According to harmonic transition-state theory on optB88-vdW//rev-vdW-DF2, the reaction HCOOH* → HCO* + OH* on Ru(0001) precovered with 1.9 (Cp) per nm² (1.59 nm² cell) (remark: the same calculation in rev-vdW-DF2 missed its lab check on clean surfaces' barriers; may be too fast, as any rise to the separated fragments isn't counted; a reactant or product has no intact minimum) has a log10 of the rate constant of the forward reaction in s⁻¹ at 200 °C of 11.6, a log10 of the rate constant of the forward reaction in s⁻¹ at 300 °C of 11.7 and a log10 of the rate constant of the forward reaction in s⁻¹ at 400 °C of 11.8. According to harmonic transition-state theory on RPBE//rev-vdW-DF2, the dissociation of CHOH* into HCO* and H* on Si-terminated hexagonal MoSi2(10-11) has a log10 of the rate constant of the forward reaction in s⁻¹ at 200 °C of 3.0, a log10 of the rate constant of the forward reaction in s⁻¹ at 300 °C of 4.7, a log10 of the rate constant of the forward reaction in s⁻¹ at 400 °C of 5.8 and a log10 of the reverse rate coefficient in s⁻¹ per surface site at 300 °C, for unit coverages of the reacting species of 1.1. At the harmonic transition-state theory on optB88-vdW//rev-vdW-DF2 level, AlH(N(CH3)3)* → AlH* + N(CH3)3* on the Ir(111) surface (remark: the same calculation in rev-vdW-DF2 missed its lab check on barriers; a bond is so stretched that an adsorbate may be little more than its pieces; the barrier may be far too high, as the path may not begin at the reactant's lowest pose) shows a log10 of the rate constant of the forward reaction in s⁻¹ at 200 °C of 0.5, a log10 of the rate constant of the forward reaction in s⁻¹ at 300 °C of 2.8 and a log10 of the rate constant of the forward reaction in s⁻¹ at 400 °C of 4.4. At the harmonic transition-state theory on rev-vdW-DF2 level, the reaction Ti(N(CH3)2)2* → Ti(CH3NCH2)(N(CH3)2)* + H* on Si-terminated TiSi(210) (axes b < c < a) (remark: this method missed its lab check on barriers; the barrier may be too low, as DFT didn't follow the whole path) shows a log10 of the rate constant of the forward reaction in s⁻¹ at 200 °C of 7.0, a log10 of the rate constant of the forward reaction in s⁻¹ at 300 °C of 8.0, a log10 of the rate constant of the forward reaction in s⁻¹ at 400 °C of 8.8 and a log10 of the reverse rate coefficient in s⁻¹ per surface site at 300 °C, for unit coverages of the reacting species of 8.0. At the harmonic transition-state theory on RPBE//rev-vdW-DF2 level, the reaction Co(cyclo[C(CHCH3)CHCHCHCH])(EtCp)* → Co(EtCp)* + cyclo[C(CHCH3)CHCHCHCH]* on Si-terminated CoSi2(111) (remark: the saddle is mainly another motion than the bond's breaking) shows a log10 of the rate constant of the forward reaction in s⁻¹ at 200 °C of -7.1, a log10 of the rate constant of the forward reaction in s⁻¹ at 300 °C of -3.5, a log10 of the rate constant of the forward reaction in s⁻¹ at 400 °C of -1.0 and a log10 of the reverse rate coefficient in s⁻¹ per surface site at 300 °C, for unit coverages of the reacting species of -11.3. According to harmonic transition-state theory on RPBE//rev-vdW-DF2, the reaction N2H4* → 2 NH2* on Mo(110) precovered with 1.7 (CH3)3CN per nm² (1.75 nm² cell) has a log10 of the rate constant of the forward reaction in s⁻¹ at 200 °C of 11.8, a log10 of the rate constant of the forward reaction in s⁻¹ at 300 °C of 12.1, a log10 of the rate constant of the forward reaction in s⁻¹ at 400 °C of 12.3 and a log10 of the reverse rate coefficient in s⁻¹ per surface site at 300 °C, for unit coverages of the reacting species of -12.5. According to harmonic transition-state theory on optB88-vdW//rev-vdW-DF2, CH3NH_ads → CH3N_ads + H_ads on silicon-terminated TiSi2(111) with the C54 structure (remark: the same calculation in rev-vdW-DF2 missed its lab check on barriers) has a log10 of the rate constant of the forward reaction in s⁻¹ at 200 °C of 4.0, a log10 of the rate constant of the forward reaction in s⁻¹ at 300 °C of 5.7, a log10 of the rate constant of the forward reaction in s⁻¹ at 400 °C of 6.8 and a log10 of the reverse rate coefficient in s⁻¹ per surface site at 300 °C, for unit coverages of the reacting species of 4.0. According to harmonic transition-state theory on r2SCAN+rVV10//rev-vdW-DF2, the reaction (Cp)* → CHCHCHCHCH* on Si-terminated NbSi2(10-12) (remark: the same calculation in rev-vdW-DF2 missed its lab check on barriers) has a log10 of the rate constant of the forward reaction in s⁻¹ at 200 °C of -0.3, a log10 of the rate constant of the forward reaction in s⁻¹ at 300 °C of 1.9, a log10 of the rate constant of the forward reaction in s⁻¹ at 400 °C of 3.5 and a log10(k_rev/s⁻¹) at 300 °C of 0.0.